Calculated properties

Calculations on CsLiSnCl6 (#149) with SCAN+rVV10 (remark: doubtful: it includes the strain energy of another functional's geometry) yield a ΔHf of -1.67 eV per atom. With DFT (PBEsol), we obtain for MoInO4 (#14) (remark: doubtful) a ΔHf of -1.83 eV per atom. Calculations on ZrAgAl (#63) with r2SCAN+SOC yield a ΔHf of -0.32 eV per atom. With r2SCAN meta-GGA, we obtain for Ge5SiC (#44) a ΔHf of 0.32 eV per atom. Calculations on CoIrRu16 (#12) with rSCAN (remark: doubtful: it includes the strain energy of another functional's geometry) yield a ΔHf of 0.12 eV per atom. With r2SCAN meta-GGA, we obtain for In2CuAu3Sn3 (#156) a ΔHf of -0.12 eV per atom. With SevenNet-l3i5 (machine-learned potential), we obtain for CdHg3Zn2S6 (#156) a ΔHf of -0.42 eV per atom. With PET-OMAD-S (machine-learned potential), we obtain for Pt2SnBi (#59) a ΔHf of -0.42 eV per atom. With DFT (PBEsol), we obtain for ErMn2Si2 (#139) a ΔHf of -0.62 eV per atom. With TM, we obtain for Pt4SeS7 (Pm) (remark: doubtful: it includes the strain energy of another functional's geometry) a ΔHf of -0.39 eV per atom. Calculations on BaPdSn3 (#107) with vdW-DF-cx (remark: doubtful: it includes the strain energy of another functional's geometry) yield a ΔHf of -0.71 eV per atom. With DFT (PBEsol), we obtain for Ba2CuAu3P8 (#5) a ΔHf of -0.43 eV per atom. Calculations on Gd3Ag3Si2Ge (#189) with HSE06 hybrid DFT (remark: doubtful: it includes the strain energy of another functional's geometry) yield a ΔHf of -0.62 eV per atom. Calculations on RuSn (#221) with vdW-DF3-opt1 (remark: doubtful: it includes the strain energy of another functional's geometry) yield a ΔHf of -0.06 eV per atom. Calculations on Ni2Au3CuSn6 (#162) with AM05 (remark: doubtful: it includes the strain energy of another functional's geometry) yield a ΔHf of -0.14 eV per atom. Calculations on a two-dimensional structure of PoBiBr (#156) (1 ML) with rVV10 yield a ΔHf of -0.43 eV per atom. With DFT (PBEsol), we obtain for ordered BiPTe0.75S0.25 (#6) a ΔHf of 0.02 eV per atom. With PET-OMat-S (machine-learned potential), we obtain for a two-dimensional structure of Ta2Te3 (#11) (1 ML) (remark: doubtful: it includes the strain energy of another functional's geometry) a ΔHf of -0.30 eV per atom. Calculations on Nb2TiC3 (#12) with DFT (PBEsol) yield a ΔHf of -0.76 eV per atom. Calculations on NbMoSe3Te (Pmn21) with vdW-DF-cx (remark: doubtful: it includes the strain energy of another functional's geometry) yield a ΔHf of -0.63 eV per atom. Calculations on ordered Y2Hf0.5Zr0.5As2.5P0.5 (#8) with BEEF-vdW (remark: doubtful: it includes the strain energy of another functional's geometry) yield a ΔHf of -1.38 eV per atom. Calculations on ScZrFeGe2 (#12) with HSE06 hybrid DFT yield a ΔHf of -0.49 eV per atom. With HSE06 hybrid DFT, we obtain for TaIrNiZn (I-4m2) (remark: doubtful: it includes the strain energy of another functional's geometry) a ΔHf of -0.51 eV per atom. Calculations on Sr4CaCdPNBi2 (#99) with DFT (PBEsol) yield a ΔHf of -0.81 eV per atom.